| Compound | System | Theory | Remark | Result |
|---|---|---|---|---|
| hydroxylated wurtzite ZnO(0001), with 5.6 bridging OH per nm² | O atom (in ClMoO2; bonded to Mo, and to Zn of the surface) of the adsorbed product of the step O-H* + MoO2Cl2 → O-MoO2Cl* + HCl, coverage 0.92 per nm² | PBEsol ΔSCF on r2SCAN+rVV10 geometries | its lab check passed, but had no case like this; the slab has an unscreened polarization field; the slab's own field lowers the top's lines by roughly 0.2 eV against the substrate's; the product may have lower forms; less sure, as electrons probably drifted into a level that the hole pulls down | oxygen 1s ionisation energy referred to the adsorbate-free surface's vacuum level after calibration against a single measured line 533.72 eV; ΔBE(O 1s) vs. the substrate peak 0.19 eV |
| pristine (-111) facet of m-ZrO₂ | surface O atom (bonded to 2 Zr, and to Hf of the adsorbate; 0.1 Å below the adsorbate-free surface's top heavy atom; one of 2 alike) beside the adsorbed product of the step HfCl3* → HfCl2* + Cl* (earlier: HfCl4 dissociates at its bond to Cl), adsorption density 0.75 nm⁻² | r2SCAN ΔSCF on r2SCAN+rVV10 geometries | its lab check passed, but had no case like this; the product may have lower forms | oxygen 1s ionisation energy referred to the adsorbate-free surface's vacuum level after calibration against a single measured line 535.35 eV; ΔBE(O 1s) vs. the substrate peak 0.20 eV; initial-state component of the O 1s binding energy shift with respect to the substrate line 0.14 eV; final-state contribution to the O 1s core-level shift relative to the substrate peak 0.06 eV |
| a-SiO₂ functionalized with OH at 4.1 groups/nm² | surface O atom (bonded to Si, and to C of the adsorbate; 2.2 Å below the adsorbate-free surface's top heavy atom) beside reacted C2H4 (inserted into a surface Si-O bond), adsorption density 0.69 nm⁻² | HSE06 ΔSCF on r2SCAN+rVV10 geometries | its lab check passed, but had no case like this; one small patch, and a learned potential made the glass; the surface is metastable, as it has a lower form; other products may be lower | oxygen 1s ionisation energy referred to the adsorbate-free surface's vacuum level after calibration against a single measured line 538.09 eV; ΔBE(O 1s) vs. the substrate peak -0.08 eV |
| fluorinated monoclinic HfO2(001), with 7.6 bridging F per nm² | surface O atom (bonded to 4 Hf; 2.5 Å below the surface's top heavy atom; one of 8 alike) | PBEsol ΔSCF on r2SCAN+rVV10 geometries | its lab check passed, but had no case like this; one of several forms of this termination; the surface is metastable, as it has a lower form | binding energy E_b of the oxygen 1s level with respect to the vacuum level on a scale anchored to one measured peak 536.91 eV; ΔBE(O 1s) vs. the substrate peak 0.40 eV |
| clean Si(100)-p(2×2) with buckled dimers | O atom (in CO; bonded to C) of reacted Mo(CO)6 (split into C5MoO5 (on Si) and CO (on Si)), adsorption density 0.85 nm⁻² | r2SCAN ΔSCF on r2SCAN+rVV10 geometries | its lab check passed, but had no case like this; other products may be lower; less sure, as electrons probably drifted into a level that the hole pulls down | oxygen 1s ionisation energy referred to the adsorbate-free surface's vacuum level after calibration against a single measured line 538.51 eV |
| metal-insulator-metal stack (amorphous Al₂O₃, TaN(001) electrodes, O excess of 4.8 atoms/nm²) | O atom (bonded to 4 Al at 1.82 to 1.96 Å; 4.3 Å into the amorphous Al2O3 from the electrode's outer plane) in a stack | PBEsol ΔSCF on r2SCAN geometries | atoms' shifts narrowly missed their lab check; one small model of the interface; the stack has a lower, rebuilt form; the oxide's binding energies are probably too high | E_B(O 1s) relative to E_F, calibrated to one measured peak 532.05 eV |
| adsorbate-free Ru (0001) facet | O atom (bonded to H and S) of intact adsorbed MeSO3H, adsorption density 0.99 nm⁻² | r2SCAN ΔSCF on r2SCAN+rVV10 geometries | its lab check passed, but had no case like this; at best metastable, as a reacted form is lower | E_B(O 1s) (E_F = 0, calibrated to one experimental line) 533.63 eV |
| a-Al₂O₃ functionalized with OH at 7.2 groups/nm² | surface O atom (bonded to H and 2 Al; donating an H bond to O; 3.3 Å below the adsorbate-free surface's top heavy atom) beside reacted XeF2 (split into Xe (with no bond to the surface) and 2 × F (on Al)), adsorption density 0.90 nm⁻² | PBEsol ΔSCF on r2SCAN+rVV10 geometries | its lab check passed, but had no case like this; one small patch, and a learned potential made the glass; the surface is metastable, as it has a lower form; other products may be lower | oxygen 1s ionisation energy referred to the adsorbate-free surface's vacuum level after calibration against a single measured line 536.81 eV; ΔBE(O 1s) vs. the substrate peak 0.76 eV |
| monoclinic HfO₂(010) film with W(110) top and bottom electrodes and 5.6 × 10¹⁴ cm⁻² of extra oxygen | O atom (bonded to 2 Hf at 2.09 to 2.21 Å and 2 W at 2.17 to 2.23 Å; 1.8 Å into the monoclinic HfO2(010) from the electrode's outer plane) in a stack | LAK ΔSCF on r2SCAN geometries | atoms' shifts narrowly missed their lab check; one small model of the interface; the oxide's binding energies are probably too high | E_B(O 1s) relative to E_F, calibrated to one measured peak 530.86 eV |
| bare β-Si3N4(0001) | O atom (in OH; bonded to H, and to Si of the surface; donating an H bond to N) of reacted H2O (split into OH (on Si) and H (on N)), coverage 0.67 per nm² | HSE06 ΔSCF on r2SCAN+rVV10 geometries | its lab check passed, but had no case like this; the surface is metastable, as it has a lower form; other products may be lower | oxygen 1s ionisation energy referred to the adsorbate-free surface's vacuum level after calibration against a single measured line 536.98 eV |
| Ir(111) with a quarter monolayer of O adsorbed at fcc hollows in a (2×2) pattern | O atom (in C6H5CoO; bonded to C, and to Ir of the surface) of reacted CoCp(CO)2 (split into C6H5CoO (on Ir) and CO (on Ir)), adsorption density 0.98 nm⁻² | RPBE ΔSCF on r2SCAN+rVV10 geometries | its lab check passed, but had no case like this; other products may be lower | E_B(O 1s) (E_F = 0, calibrated to one experimental line) 531.04 eV |
| TiN(111), with a full layer of O in the places of the next N, and H on one O in three | surface O atom (bonded to H and 3 Ti; donating an H bond to Br; level with the adsorbate-free surface's top heavy atom) beside reacted HBr (split into Br (with no bond to the surface) and H (on O)), coverage 1.08 per nm² | PBEsol ΔSCF on r2SCAN+rVV10 geometries | its lab check passed, but had no case like this; an idealized termination; other products may be lower | E_B(O 1s) (E_F = 0, calibrated to one experimental line) 531.49 eV |